NdRe₂ (P6₃/mmc) / r2SCAN / formation enthalpy 0.01 eV atom⁻¹
MnPd₁₂Sc₃ (P4/mmm) / r2SCAN / formation enthalpy -0.73 eV atom⁻¹
GaMgMn₂O₆ (P1) / r2SCAN+U / formation enthalpy -2.20 eV atom⁻¹
LaO₆SbTi (Pna2₁) / r2SCAN / formation enthalpy -2.85 eV atom⁻¹
Na3IrH6 (Pnma) / r2SCAN / formation enthalpy -0.47 eV atom⁻¹
CaFe₂O₄ (Fd3̄m) / r2SCAN+U / formation enthalpy -2.11 eV atom⁻¹ [measured: CaFe2O4 (Pnma): formation enthalpy = -1530.9 kJ/mol (298 K)]
C₁₆H₂₈CuN₂O₁₀S₄ (P1̄) / r2SCAN+rVV10 / formation enthalpy -0.47 eV atom⁻¹
Br₆KPuSc (P3̄1c) / r2SCAN+U / formation enthalpy -1.96 eV atom⁻¹
BBa₂Pt₆Si (R3̄m) / r2SCAN / formation enthalpy -0.77 eV atom⁻¹
La2UN4 (Pbam) / r2SCAN / formation enthalpy -1.70 eV atom⁻¹
Br₅FeRb₃ (Ibam) / r2SCAN+U+rVV10 / formation enthalpy -1.62 eV atom⁻¹
IrPdZnGa (F-43m) / r2SCAN / formation enthalpy -0.49 eV atom⁻¹
NaPoTl (P4/nmm) / r2SCAN+rVV10 / formation enthalpy -0.56 eV atom⁻¹
AgK₂S₄Sb (Pnn2) / r2SCAN+rVV10 / formation enthalpy -0.78 eV atom⁻¹
Hf2Co5GaB2 (P4/mbm) / r2SCAN / formation enthalpy -0.50 eV atom⁻¹
Al₃Ge₃Sr (R3̄) / r2SCAN / formation enthalpy -0.27 eV atom⁻¹
AcCo₂O₆Pa (R3̄) / r2SCAN+U / formation enthalpy -2.78 eV atom⁻¹
Cr₂O₆Si (Pnnm) / r2SCAN+U / formation enthalpy -2.33 eV atom⁻¹
ordered Mg₁.₅Zn₃.₅Cu (R3̄m) / r2SCAN / formation enthalpy -0.14 eV atom⁻¹
CSc₂Zn (P6₃/mmc) / r2SCAN / formation enthalpy -0.45 eV atom⁻¹
AgCoLa₂ (Amm2) / r2SCAN / formation enthalpy -0.04 eV atom⁻¹
CaCu6Au6 (Immm) / r2SCAN / formation enthalpy -0.23 eV atom⁻¹
Ir₃TiY₂ (P6₃/mmc) / r2SCAN / formation enthalpy -0.98 eV atom⁻¹
CoGeLa₄ (C2/c) / r2SCAN / formation enthalpy -0.34 eV atom⁻¹